First-principles data

Calculations on an O atom (bonded to 3 In and 1 Ga; to 3 In without the defect; 2.74 Å from the defect) at interstitial H (charge -1; as H on metal; nearest metals Ga at 1.8 Å, In at 1.9 Å, Ga at 2.7 Å, Zn at 3.0 Å and In at 3.1 Å) in amorphous InGaZnO4 with HSE06 on r2SCAN geometries (remark: such values missed their lab check; a learned potential made the glass; usually not the lowest form at this charge; the sign means little, as η is near 1) yield a ¹⁷O QCC (C_Q) of 3.61 MHz.